Computed values

| Crystal | Space group | System | Method | Remark | Result |
|---|---|---|---|---|---|
| ZnTe | F4̄3m | F replacing Te (FTe) | DD-RSH-CAM | - | transition level above valence band (+1/-1) 1.61 eV; transition level below conduction band (+1/-1) 1.19 eV |
| orthorhombic CaGeO₃ perovskite | - | H interstitial (Hᵢ) | DD-RSH-CAM | - | transition level above valence band (+1/0) 5.15 eV; transition level below conduction band (+1/0) 0.02 eV |
| ordered Hg₀.₅Cd₀.₅O | C2/m | vacancy on the O sublattice (VO) | DD-RSH-CAM | further charges may be stable; The perfect crystal gains by a distortion that a defect or a carrier set off in another calculation, so it is probably unstable at 0 K, and these numbers are for the undistorted form | transition level above valence band (+1/0) 1.60 eV; transition level below conduction band (+1/0) 1.27 eV |
| K₈At₅Br₃ | R3̄m | Ba replacing K (BaK), on the 6c site with fractional coordinates (0, 0, 0.26) | hybrid DFT (HSE06) | - | transition level above valence band (+1/0) 3.85 eV; transition level below conduction band (+1/0) 0.16 eV |
| Cu₂HgSnSe₃S | Cm | vacancy on the Cu sublattice (VCu) | hybrid DFT (HSE06) | - | transition level above valence band (0/-1) 0.07 eV; transition level below conduction band (0/-1) 0.34 eV |
| ferroelectric orthorhombic HfO₂ | - | F replacing O (FO) | PBE0 | - | transition level above valence band (+1/-1) 5.92 eV |
| Mg₃Al₁₄O₂₄ | Cm | H interstitial (Hᵢ) | r²SCAN with HSE06 band edges | further charges may be stable | transition level above valence band (+1/-1) 4.77 eV; transition level below conduction band (+1/-1) 1.67 eV |
| Ba₂LaTaO₆ | C2/m | vacancy on the Ta sublattice (VTa) | DD-RSH-CAM | - | transition level above valence band (-3/-5) 3.19 eV; transition level below conduction band (-3/-5) 3.12 eV |
| ordered CuBSe₀.₅S₁.₅ | C2 | vacancy on the Se sublattice (VSe) | r²SCAN with HSE06 band edges | - | transition level above valence band (+2/0) 0.52 eV; transition level below conduction band (+2/0) 2.05 eV; transition level above valence band (0/-1) 1.37 eV; transition level below conduction band (0/-1) 1.20 eV; transition level above valence band (-1/-2) 2.01 eV; transition level below conduction band (-1/-2) 0.56 eV |
| wurtzite AlN | P6₃mc | Zr–Ti complex (ZrAl–TiAl) | hybrid DFT (HSE06) | - | transition level above valence band (-1/-2) 5.51 eV; transition level below conduction band (-1/-2) 0.09 eV |
| Rb2YScTe4 | P2/m | Te vacancy, site 2n at 0.28 0.5 0.31 | DD-RSH-CAM | further charges may be stable | transition level above valence band (+2/+1) 1.36 eV; transition level below conduction band (+2/+1) 0.83 eV |
| SrCaSi | Pnma | H interstitial (Hᵢ) | r²SCAN with HSE06 band edges | further charges may be stable | transition level above valence band (+1/-1) 0.46 eV; transition level below conduction band (+1/-1) 0.39 eV |